Relaxed structures from a DFT study of interstitial H near the interface of orthorhombic Hf0.5Zr0.5O2(100) on amorphous Al2O3

They can include metastable forms and reference structures, such as a clean host or a free molecule. Learned potentials proposed many of the starting structures, and made any amorphous part.

A periodic cell (Al108HHf50O362Zr50, net moment 1 μB), relaxed in HSE06:
571
Lattice="11.3553 11.343 0 -11.2586 11.343 0 0 0 24.4208" pbc="T T T"
O -4.148 15.31 0.045
O 7.154 15.304 0.049
O -7.694 8.176 0.115
O 3.608 8.172 0.113
O -3.773 8.671 0.101
O 7.516 8.687 0.13
O -6.829 10.781 0.091
O 4.475 10.785 0.093
O -5.055 12.942 0.09
O 6.25 12.936 0.094
O 1.376 3.392 0.164
O -2.683 6.102 0.168
O 1.422 14.744 0.16
O -6.56 15.835 0.23
O 4.745 15.836 0.227
O -2.641 17.463 0.191
O -1.237 10.074 0.389
O 10.063 10.075 0.396
O -0.176 6.455 0.514
O -9.504 10.992 0.52
O 1.799 10.995 0.517
O -2.278 13.535 0.496
O 9.025 13.526 0.498
O -0.134 17.813 0.523
Zr -4.898 11.113 0.939
Zr 6.407 11.104 0.943
Zr 4.138 6.376 1.046
Zr -2.445 4.246 1.147
Zr -9.353 12.984 1.131
Zr 1.952 12.994 1.125
Zr 4.19 17.729 1.051
Zr -0.214 8.312 1.219
Zr -2.4 15.595 1.155
Zr -0.165 19.665 1.243
Hf 1.069 5.061 1.416
Hf 3.225 9.735 1.444
Hf 1.115 16.416 1.413
Hf -3.756 7.211 1.501
Hf -8.063 9.735 1.458
Hf -5.725 14.383 1.46
Hf 5.581 14.384 1.459
Hf -3.701 18.569 1.531
Hf -1.391 11.964 1.55
Hf 9.911 11.962 1.554
O -7.487 13.175 1.799
O 3.817 13.169 1.8
O -3.156 10.97 1.956
O 8.148 10.954 1.988
O -0.667 4.047 2.078
O 1.522 8.606 2.068
O -0.616 15.4 2.073
O 1.581 19.959 2.073
O -5.386 6.191 2.23
O 5.922 6.218 2.246
O -1.86 7.923 2.417
O 5.079 10.193 2.448
O 0.408 1.149 2.487
O 2.789 5.643 2.517
O -6.225 10.225 2.46
O 0.469 12.489 2.489
O 2.834 17.002 2.517
O -1.819 19.284 2.453
O -3.96 14.763 2.554
O 7.346 14.752 2.558
O -7.455 8.013 2.733
O 3.827 8 2.725
O -5.213 12.569 2.703
O 6.088 12.553 2.701
O 1.619 3.403 2.786
O -2.951 5.669 2.796
O 1.669 14.759 2.774
O -2.9 17.018 2.81
O -0.758 10.303 2.877
O -0.698 21.638 2.869
O 0.375 6.407 3.097
O -4.208 8.559 3.089
O 2.653 10.935 3.118
O -8.663 10.954 3.114
O 0.417 17.772 3.098
O 7.104 8.543 3.196
O -1.862 13.13 3.204
O 9.435 13.11 3.22
O -6.382 15.306 3.205
O 4.922 15.306 3.2
Zr -2.514 9.655 3.703
Zr 8.807 9.687 3.732
Zr -6.916 11.98 3.726
Zr 4.38 11.987 3.725
Zr -0.163 2.891 3.782
Zr 2.088 7.422 3.792
Zr -0.108 14.239 3.772
Zr 2.158 18.782 3.785
Zr -4.729 5.14 3.862
Zr -4.68 16.47 3.866
Hf 5.271 8.634 4.03
Hf 3.069 4.083 4.112
Hf -1.431 6.368 4.076
Hf -5.978 8.663 4.081
Hf -10.503 10.906 4.1
Hf 0.805 10.904 4.106
Hf -3.702 13.18 4.066
Hf 7.594 13.195 4.072
Hf 3.115 15.446 4.102
Hf -1.379 17.716 4.088
O -3.571 11.118 4.624
O -8.071 13.366 4.628
O 3.226 13.383 4.604
O -1.29 4.338 4.668
O -5.843 6.642 4.698
O 5.437 6.605 4.698
O 0.964 8.87 4.65
O 7.681 11.103 4.67
O -1.226 15.686 4.662
O 0.993 20.211 4.654
O 0.148 1.284 5.123
O 2.42 5.826 5.123
O -2.08 8.11 5.083
O -6.612 10.398 5.115
O 4.75 10.382 5.12
O 0.199 12.635 5.125
O 2.457 17.186 5.113
O -2.091 19.451 5.141
O -4.318 14.867 5.173
O 7.007 14.898 5.174
O 5.812 12.716 5.346
O 1.32 3.545 5.409
O -3.199 5.841 5.38
O -7.747 8.137 5.38
O 3.578 8.127 5.379
O 10.36 10.371 5.431
O -5.442 12.636 5.375
O 1.375 14.905 5.404
O -3.141 17.136 5.389
O -0.902 10.37 5.453
O -0.165 6.578 5.8
O -4.666 8.873 5.791
O -9.214 11.092 5.83
O 2.137 11.119 5.813
O -2.407 13.36 5.817
O 8.871 13.364 5.83
O -6.905 15.633 5.834
O 4.425 15.695 5.801
O -0.141 17.933 5.818
O 6.542 8.767 5.942
Zr -2.558 4.09 6.413
Zr 4.233 6.344 6.41
Zr -0.284 8.629 6.408
Zr -4.787 10.902 6.392
Zr 6.451 11.051 6.43
Zr -9.313 13.126 6.412
Zr 2.007 13.155 6.401
Zr -2.495 15.38 6.409
Zr 4.283 17.731 6.405
Zr -0.234 19.991 6.41
Hf 0.96 5.139 6.725
Hf -3.533 7.435 6.71
H 5.931 8.753 6.7
Hf -8.043 9.705 6.748
Hf 3.276 9.713 6.749
Hf 9.998 11.948 6.742
Hf -1.259 11.956 6.732
Hf -5.762 14.211 6.746
Hf 5.534 14.286 6.75
Hf 1.013 16.496 6.729
Hf -3.363 18.65 6.786
O 6.099 6.241 7.25
O -0.726 3.99 7.304
O -5.217 6.293 7.252
O 1.546 8.6 7.293
O -2.983 10.837 7.313
O 8.291 10.812 7.337
O -7.477 13.063 7.302
O 3.797 13.247 7.318
O -0.676 15.324 7.3
O 1.586 19.946 7.308
O 0.445 1.106 7.724
O 2.732 5.645 7.706
O 0.532 12.453 7.736
O 2.786 17.031 7.682
O -1.771 7.965 7.76
O 5.185 10.014 7.839
O -6.251 10.213 7.791
O -3.991 14.752 7.755
O 7.315 14.786 7.758
O -1.66 19.265 7.805
O -2.841 5.691 7.984
O 3.907 7.918 7.999
O -7.403 7.968 8.007
O -0.654 10.211 8.041
O -5.112 12.498 8.042
O 6.224 12.52 8.001
O -2.776 16.996 7.999
O -0.625 21.545 8.035
O 1.608 3.38 8.059
O 1.635 14.772 8.066
O 0.393 6.304 8.44
O -4.125 8.536 8.447
O 7.226 8.408 8.488
O -8.612 10.822 8.497
O 2.71 10.777 8.482
O -1.84 13.121 8.476
O 9.453 13.123 8.481
O -6.35 15.319 8.491
O 4.974 15.394 8.485
O 0.455 17.621 8.463
Zr -4.654 5.184 9.013
Zr 2.139 7.377 9
Zr -6.862 11.924 9.05
Zr 4.43 11.868 8.962
Zr -4.631 16.493 9.019
Zr 2.19 18.711 9.016
Zr -0.199 2.856 9.052
Zr -2.449 9.715 9.083
Zr 8.828 9.699 9.096
Zr -0.135 14.208 9.059
Hf -10.48 10.803 9.295
Hf 0.836 10.809 9.306
Hf 3.104 3.998 9.368
Hf -1.405 6.398 9.356
Hf -5.906 8.581 9.408
Hf -3.637 13.19 9.42
Hf 7.655 13.203 9.436
Hf 3.174 15.305 9.361
Hf -1.332 17.73 9.393
Hf 5.407 8.561 9.451
O 5.38 6.505 9.838
O -5.899 6.556 9.837
O 0.955 8.803 9.917
O -8.042 13.309 9.95
O 3.27 13.3 9.949
O 1.001 20.145 9.924
O -1.207 4.377 10
O -3.57 11.174 9.98
O 7.742 11.179 9.985
O -1.161 15.706 10.012
O 2.463 5.73 10.241
O 2.54 17.057 10.227
O 0.218 1.188 10.292
O 0.265 12.534 10.301
O -4.21 14.931 10.341
O 7.107 14.958 10.336
O -1.988 8.125 10.416
O -1.924 19.454 10.443
O -3.212 5.898 10.547
O -6.548 10.334 10.509
O 4.763 10.324 10.558
O -0.972 10.434 10.633
O 10.326 10.432 10.638
O -3.171 17.225 10.551
O 1.324 3.475 10.723
O -7.766 8.056 10.668
O 3.546 8.053 10.663
O -5.501 12.69 10.723
O 5.859 12.705 10.725
O 1.379 14.813 10.729
O -4.504 8.905 11.005
O 6.841 8.914 10.997
O -0.168 6.618 11.176
O -9.183 10.918 11.195
O 2.117 10.908 11.19
O -2.348 13.368 11.161
O 8.969 13.379 11.16
O -6.885 15.574 11.234
O 4.438 15.575 11.229
O -0.1 17.95 11.184
Zr -9.377 12.893 11.53
Zr 1.956 12.889 11.52
Zr 4.11 6.27 11.644
Zr 4.167 17.612 11.635
Zr -2.67 4.167 11.655
Zr -0.227 8.757 11.651
Zr -4.777 10.862 11.705
Zr 6.524 10.874 11.701
Zr -2.624 15.499 11.659
Zr -0.18 20.103 11.656
Hf 0.807 5.054 11.884
Hf 0.868 16.382 11.898
Hf -3.419 7.424 11.964
Hf -3.361 18.76 11.969
Hf -7.907 9.534 12.12
Hf 3.411 9.536 12.119
Hf -1.228 11.961 12.175
Hf 10.063 11.955 12.178
Hf -5.932 14.068 12.231
Hf 5.384 14.061 12.218
O -5.392 6.849 12.342
O 5.911 6.87 12.329
O -0.846 4.133 12.658
O 2.356 5.929 12.732
O -2.855 10.689 12.711
O 8.454 10.692 12.725
O -0.799 15.473 12.662
O 2.416 17.275 12.729
O 1.513 8.537 12.793
O -7.845 13.321 12.769
O 3.471 13.321 12.773
O 1.567 19.881 12.796
O 0.391 1.648 12.925
O 0.449 12.993 12.923
O -4.153 14.719 12.962
O 7.158 14.718 12.956
O -2.986 5.712 13.098
O -1.619 8.091 13.127
O -0.178 10.357 13.115
O -2.938 17.048 13.1
O -1.564 19.431 13.136
O -0.125 21.701 13.115
O -6.092 9.789 13.183
O 5.225 9.775 13.205
O 6.147 12.247 13.222
O -5.154 12.25 13.218
O -7.482 7.707 13.437
O 3.821 7.701 13.434
O -3.906 8.261 13.834
O 7.407 8.251 13.84
O -1.872 1.979 13.907
Al -0.336 2.987 13.944
O 1.368 3.877 13.917
Al -5.67 7.809 13.89
Al 5.637 7.821 13.886
O -8.426 10.441 13.905
O 2.884 10.44 13.903
O -1.822 13.321 13.905
Al -0.282 14.326 13.945
O 1.421 15.225 13.913
Al 2.113 7.165 14.049
Al -2.622 9.515 14.08
Al 8.683 9.511 14.088
O -6.848 15.148 14.139
O 4.46 15.15 14.146
Al 2.167 18.507 14.05
Al 2.889 2.907 14.194
Al 1.212 9.917 14.195
Al 2.943 14.25 14.194
Al 1.26 21.259 14.2
Al -3.332 14.074 14.363
Al 7.97 14.071 14.361
O 0.316 6.381 14.473
O 0.369 17.722 14.473
Al -3.622 5.749 14.744
Al -1.124 7.363 14.74
Al -3.571 17.095 14.747
Al -1.068 18.706 14.746
O -5.373 6.089 14.794
O 5.934 6.085 14.783
Al -4.852 11.672 14.846
Al 6.454 11.666 14.847
Al -7.085 9.945 15.012
Al 4.224 9.942 15.014
Al 4.479 5.183 15.199
Al 4.526 16.525 15.203
O 1.59 8.43 15.291
O 7.785 10.547 15.276
O -3.518 10.554 15.269
O 1.637 19.772 15.294
O -3.215 4.145 15.41
Al 0.966 4.971 15.404
O 2.759 5.82 15.359
O -1.267 9.059 15.403
O -3.162 15.49 15.413
Al 1.018 16.313 15.406
O 2.808 17.166 15.361
O -1.216 20.403 15.408
O -6.023 8.529 15.493
O 5.279 8.519 15.499
O 7.057 13.149 15.496
O -4.251 13.155 15.496
O -0.502 3.879 15.586
O -10.523 10.975 15.644
O 0.785 10.975 15.641
O -8.907 13.443 15.557
O 2.389 13.451 15.556
O -0.448 15.218 15.588
O -2.38 6.604 15.734
O -2.327 17.947 15.737
O -6.234 11.318 15.811
O 5.073 11.315 15.815
O -8.059 9.931 16.532
O 3.247 9.93 16.533
Al -9.589 12.242 16.512
Al 1.715 12.244 16.512
Al -1.939 4 16.65
Al -0.283 9.965 16.589
Al -0.235 21.309 16.595
Al -1.885 15.342 16.653
O 4.45 4.902 16.953
Al 6.129 8.149 17.002
Al -5.178 8.152 17
Al 2.212 8.638 16.952
Al -3.087 10.307 16.963
Al 8.219 10.306 16.97
O 4.497 16.246 16.957
Al 2.261 19.984 16.955
O 1.165 5.232 17.225
Al -3.924 13.336 17.191
Al 7.381 13.334 17.191
O 1.213 16.578 17.227
O -2.223 2.336 17.264
O -3.443 8.633 17.333
O 7.865 8.631 17.337
O -2.173 13.678 17.267
O -4.653 6.465 17.43
O -1.483 10.908 17.445
O -4.602 17.805 17.427
Al 2.921 5.661 17.477
O 9.823 10.909 17.45
Al -6.96 10.997 17.497
Al 4.345 10.996 17.498
Al 2.969 17.007 17.481
Al -2.748 6.882 17.674
Al -2.697 18.224 17.674
O 0.481 1.388 17.752
O 3.084 7.38 17.78
O 0.717 9.164 17.813
O -3.943 11.644 17.764
O 7.366 11.644 17.77
O 0.527 12.73 17.753
O 3.133 18.726 17.781
O 0.766 20.51 17.818
O -5.957 9.418 17.933
O 5.352 9.416 17.934
O -8.467 11.97 17.861
O 2.84 11.973 17.859
O -4.807 14.572 17.896
O 6.499 14.572 17.891
Al -5.315 16.207 17.909
Al 5.992 16.207 17.909
O -2.324 5.08 17.988
O -2.269 16.424 17.991
Al -1.185 1.216 18.181
Al -1.14 12.555 18.188
O -0.979 7.147 18.267
O -0.93 18.495 18.27
Al 0.213 5.847 18.6
Al 0.26 17.194 18.602
O -6.196 11.647 19.002
O 5.109 11.639 19.006
Al -9.616 12.417 19.179
Al 1.691 12.421 19.178
O 3.098 5.338 19.3
Al 0.042 8.333 19.311
O 3.147 16.684 19.303
Al 0.09 19.679 19.317
O 1.208 6.993 19.496
Al -4.371 11.447 19.474
Al 6.935 11.443 19.48
O 1.257 18.339 19.498
Al -6.316 9.214 19.616
Al 4.991 9.215 19.616
O -3.328 6.806 19.725
O -5.403 16.287 19.675
O 5.906 16.285 19.674
O -3.282 18.151 19.73
O -1.138 2.085 19.764
O 1.659 2.829 19.756
O -0.466 4.716 19.77
Al 3.049 7.238 19.762
O -8.091 9.196 19.846
O 3.215 9.196 19.844
O -1.086 13.435 19.765
O 1.708 14.176 19.757
O -0.416 16.067 19.776
Al 3.098 18.583 19.765
O -6.322 7.476 19.873
O 4.984 7.476 19.873
Al -2.274 5.133 19.957
O -10.784 11.181 19.991
O 0.524 11.183 19.989
Al -2.225 16.48 19.963
O -1.475 8.899 20.144
O -2.519 11.499 20.066
O 8.78 11.493 20.082
Al 3.034 3.876 20.247
Al 3.083 15.221 20.248
O -1.429 20.242 20.152
O -3.193 3.692 20.319
Al -5.003 6.461 20.346
Al 6.302 6.461 20.35
O -6.824 14.178 20.331
O 4.482 14.179 20.331
O -3.145 15.039 20.319
Al 0.059 3.178 20.406
O -4.912 10.019 20.364
O 6.396 10.013 20.369
Al -6.82 12.422 20.444
Al 4.489 12.423 20.444
O -4.47 12.977 20.366
O 6.833 12.976 20.365
Al 0.109 14.527 20.407
O -8.499 11.878 20.512
O 2.809 11.881 20.511
Al -4.996 14.725 20.47
Al 6.311 14.725 20.471
Al -2.679 13.307 20.643
Al 8.624 13.302 20.645
Al -1.071 10.592 20.667
Al 10.235 10.592 20.673
Al -9.257 10.234 20.754
Al 2.051 10.236 20.75
O 0.823 8.936 20.977
O 0.87 20.279 20.985
Al -2.404 7.695 21.146
Al -2.36 19.04 21.154
O -1.988 5.99 21.566
O -1.943 17.337 21.573
O 3.032 7.166 21.81
O 3.082 18.511 21.812
O 2.488 4.289 21.937
O 2.538 15.638 21.937
O -3.567 8.711 22.036
O -6.268 11.644 21.97
O 5.042 11.645 21.971
O 0.187 2.748 22.119
O -4.888 6.259 22.083
O 7.737 8.713 22.055
Al -4.999 10.299 22.114
Al 6.309 10.297 22.118
O 0.235 14.1 22.121
O -4.842 17.607 22.087
O -5.045 14.876 22.284
O 6.262 14.873 22.285
O 0.46 6.357 22.449
Al 0.263 8.115 22.413
O -8.529 10.09 22.424
O 2.78 10.093 22.421
O -1.023 10.559 22.419
O 10.287 10.557 22.426
O -2.54 13.412 22.413
O 8.763 13.407 22.414
Al 0.307 19.462 22.424
O 0.507 17.705 22.457
Al 2.118 5.899 22.647
O -6.014 8.891 22.564
O 5.291 8.893 22.571
Al 2.165 17.247 22.649
Al -7.716 8.549 22.806
Al 3.588 8.548 22.804
Al 1.764 2.973 22.913
O -1.447 7.982 22.905
Al 1.813 14.322 22.91
O -1.404 19.327 22.913
Al -4.715 7.782 23.113
Al 6.585 7.783 23.128
Al -7.631 11.482 23.106
Al 3.677 11.486 23.104
Al -1.253 5.997 23.295
Al -1.208 17.351 23.303
Al -1.141 2.466 23.428
Al -2.47 9.577 23.409
Al 8.836 9.58 23.418
O -3.895 10.861 23.401
O 7.413 10.864 23.407
O -8.548 12.941 23.389
O 2.759 12.945 23.387
Al -1.093 13.82 23.43
Al 7.315 13.846 23.386
Al -3.988 13.852 23.385
Al -5.207 16.334 23.41
Al 6.098 16.331 23.41
O -1.277 4.222 23.783
O 0.804 8.941 23.836
Al 0.228 10.678 23.823
O -1.235 15.578 23.786
Al 0.279 22.019 23.832
O 0.845 20.283 23.851
O -0.181 1.092 24.237
O -0.132 12.439 24.234
O -5.39 6.686 24.335
O 5.913 6.681 24.34
O 2.419 5.823 24.374
O 2.466 17.173 24.376
